Simulation summary

Formula, Case, Functional, Remark, Mean length of the stretching bonds [Å], Cartesian force constant between the bond's two atoms (along the bond) [eV/Å²]
α-cristobalite SiO2(101) with 4.9 single silanols per nm², "band of the antisymmetric C-H stretch of CH3 bonded to C (4 modes per cell) at the reacting site after the step O-HfCl3* + iPrOH → O-HfCl2(OiPr)* + HCl (earlier: HfCl4 binds at O-H and loses Cl as HCl), 1.6 nm² cell", r2SCAN+rVV10, the product may have lower forms, 1.093, 30.0